Task: estimate the r2SCAN result for an In atom (bonded to 6 O; 3.97 Å from the defect) at interstitial H (charge -1; as a hydroxyl; nearest metals Zn at 2.3 Å, Zn at 2.4 Å, Ga at 2.5 Å, Ga at 2.6 Å and Zn at 2.7 Å) in amorphous In-Ga-Zn oxide (In:Ga:Zn = 2:3:1) (remark: such values missed their lab check, which had only other elements; a learned potential made the glass; metals trap two of the electrons, and in HSE06 such forms are almost never as stable as charge +1).
Answer: indium-115 quadrupolar coupling C_Q -232 MHz and EFG asymmetry parameter η 0.70

Task: estimate the LAK on r²SCAN geometries result for a Zn atom (neighbours O at 1.94, 1.95 and 2.05 Å; H at 1.76 Å; nearest metal Zn at 2.62 Å; 1.76 Å from the defect) at an O vacancy holding two H (charge +2; as one H on metal and a hydroxyl; the missing O was bonded to 1 Ga and 3 Zn; nearest metals Zn at 1.8 Å, Zn at 1.9 Å, Ga at 2.2 Å, Zn at 2.9 Å and Ga at 3.3 Å) in a-InGaZnO (In:Ga:Zn = 1:3:2) (remark: such values missed their lab check; a learned potential made the glass; the sign means little, as η is near 1).
Answer: zinc-67 quadrupolar coupling C_Q -17.0 MHz and EFG asymmetry parameter η 0.91